Simulation summary

Task: estimate the DFT-r2SCAN result for Ag3PSe4 in No. 31 (biaxially strained by +1.6% in the (100) plane, cell otherwise fixed).
Answer: harmonic mean of the directional hole effective masses 1.004 m_0, strain energy per atom 3.625 meV per atom and ⟨σ_∥⟩ (tension positive) 1.492 GPa

Q: What does vdW-DF2 give for C7H3F2As in P21/m?
A: The harmonic mean of the directional hole effective masses is 2.709 m_0.

Q: What does DFT-PBEsol give for SiC (carborundum) in No. 156 (under uniaxial strain of -2% in the [1-100] direction)?
A: The harmonic mean of the directional hole effective masses is 0.622 m_0, the median ħω of optical transitions is 7.253 eV, the strain energy per atom is 6.145 meV per atom and the stress along the uniaxial loading direction (positive for tension) is -9.464 GPa.
Experiment gives SiC (6H, P63mc) a hole mass of 1 m_e (p-type, Hall measurements).

Q: What does DFT-PBEsol give for K2NiF4-type Ca2GeO4 in I4/mmm (-1.5% biaxial strain in the (001) plane)?
A: The harmonic mean of the directional hole effective masses is 1.222 m_0, the strain energy per atom is 4.466 meV per atom and the ⟨σ_∥⟩ (tension positive) is -4.128 GPa.

Task: estimate the DFT-r2SCAN result for AgAlS2O8 in No. 12 (remark: doubtful).
Answer: harmonic mean of the directional hole effective masses 3.794 m_0

Q: What does DFT-PBEsol give for orthorhombic divanadium pentoxide in No. 59 (sheared by +4.5% between the [001] and [010] axes)?
A: The harmonic mean of the directional hole effective masses is 2.947 m_0, the strain energy per atom is 2.657 meV per atom and the σ_shear is 1.492 GPa.

Q: What does optPBE-vdW give for ordered GeSe0.75Te0.25 in No. 6 (under uniaxial strain of -0.8% in the [010] direction)?
A: The harmonic mean of the directional hole effective masses is 0.452 m_0, the strain energy per atom is 0.227 meV per atom and the stress along the uniaxial loading direction (positive for tension) is -0.320 GPa.

Q: What does MGGAC give for TeAsBr in No. 12 (at the lattice parameters of TeAsI) (remark: doubtful)?
A: The harmonic mean of the directional hole effective masses is 1.006 m_0.